Simulation summary

crystal; system; theory; remark; most negative segregation energy among the sites, from the most stable site in bulk Cu (negative = attractive) [eV]
O-decorated Σ13 [001](320) symmetrical tilt boundary in fcc copper; 1.45 solute atoms per nm²; RPBE; the same calculation in r2SCAN missed its lab check; -0.95